Computed values

## orthorhombic Hf2TiC2 (#59)
DFT-r2SCAN results
N(EF) including spin-orbit coupling: 0.39 per eV per atom
cohesive energy with SOC: 7.21 eV per atom

## Ti2RuPt (Cmcm)
DFT-r2SCAN results
N(EF) including spin-orbit coupling: 0.68 per eV per atom
cohesive energy with SOC: 5.99 eV per atom

## rhombohedral CsMo6Te7 (#148)
r2SCAN+rVV10 results
N(EF) including spin-orbit coupling: 0.29 per eV per atom

## Mn5Pt6Cu (Immm)
DFT-r2SCAN results
N(EF) including spin-orbit coupling: 0.19 per eV per atom
cohesive energy with SOC: 4.90 eV per atom

## Ni3Rh4Ir (C2/m)
DFT-r2SCAN results
N(EF) including spin-orbit coupling: 1.14 per eV per atom
cohesive energy with SOC: 5.11 eV per atom

## rhombohedral CaTaAs2 (#166)
DFT-r2SCAN results
N(EF) including spin-orbit coupling: 0.51 per eV per atom

## monoclinic BaCuSnSe3 (#11)
r2SCAN+rVV10 results
N(EF) including spin-orbit coupling: 0.49 per eV per atom

## rhombohedral Pt2CuAg (#166)
DFT-r2SCAN results
N(EF) including spin-orbit coupling: 0.40 per eV per atom

## TaCo4Ga3 (I4/mmm)
DFT-r2SCAN results
N(EF) including spin-orbit coupling: 0.28 per eV per atom

## La2NiIr2 (Immm)
DFT-r2SCAN results
N(EF) including spin-orbit coupling: 0.43 per eV per atom
cohesive energy with SOC: 5.62 eV per atom

## Sc5HfZr2 (Pbam)
DFT-r2SCAN results
N(EF) including spin-orbit coupling: 1.33 per eV per atom
cohesive energy with SOC: 4.58 eV per atom

## tetragonal Ti4TaZn3 (#123)
DFT-r2SCAN results
N(EF) including spin-orbit coupling: 0.59 per eV per atom
cohesive energy with SOC: 3.98 eV per atom

## rhombohedral SrHfP2 (#166)
DFT-r2SCAN results
N(EF) including spin-orbit coupling: 0.09 per eV per atom

## trigonal Ba3CaRe2O9 (#164)
DFT-r2SCAN results
N(EF) including spin-orbit coupling: 0.15 per eV per atom

## rhombohedral Sc3Rh4Sn (#166)
DFT-r2SCAN results
N(EF) including spin-orbit coupling: 0.76 per eV per atom

## La3Cu4Sn4 (Immm)
DFT-r2SCAN results
N(EF) including spin-orbit coupling: 0.25 per eV per atom

## tetragonal Zr4TaZn3 (#123)
DFT-r2SCAN results
N(EF) including spin-orbit coupling: 0.68 per eV per atom
cohesive energy with SOC: 4.48 eV per atom

## tetragonal Co2Pt (#141)
DFT-r2SCAN results
N(EF) including spin-orbit coupling: 0.85 per eV per atom
cohesive energy with SOC: 4.89 eV per atom

## orthorhombic Ca2Ag3Au4 (#69)
DFT-r2SCAN results
N(EF) including spin-orbit coupling: 0.30 per eV per atom

## La5Sn3As (P63/mcm)
DFT-r2SCAN results
N(EF) including spin-orbit coupling: 0.13 per eV per atom

## cubic MgHfPdAu (#216)
DFT-r2SCAN results
N(EF) including spin-orbit coupling: 0.50 per eV per atom

## monoclinic La2HgC2 (#15)
DFT-r2SCAN results
N(EF) including spin-orbit coupling: 0.32 per eV per atom

## tetragonal Sr2ScPt4Ge3 (#115)
DFT-r2SCAN results
N(EF) including spin-orbit coupling: 0.45 per eV per atom

## tetragonal NiRh6Ir (#123)
DFT-r2SCAN results
N(EF) including spin-orbit coupling: 1.08 per eV per atom
cohesive energy with SOC: 5.31 eV per atom